Simulation summary

According to transition-state theory on optB88-vdW//r2SCAN+rVV10 (no better than guessing on published processes), the initial uptake of tetrakis(dimethylamido)hafnium with no inhibitor on Ir(111) (clean) vs. a-HfO2 (6.7 OH nm⁻²) (precursor at 10 Pa) (remark: r2SCAN+rVV10 missed its lab check on sticking probabilities; first steps on ideal surfaces, not a film's selectivity; one patch of a glass that a learned potential made; this approach missed its lab check on selectivity; uptake on Ir(111) may be too high) has a lg of the substrate-to-substrate uptake rate ratio, Ir(111) divided by HfO2, T = 150 °C of 0.0, a lg of the substrate-to-substrate uptake rate ratio, Ir(111) divided by HfO2, T = 250 °C of 0.0 and a lg of the substrate-to-substrate uptake rate ratio, Ir(111) divided by HfO2, T = 350 °C of 0.0.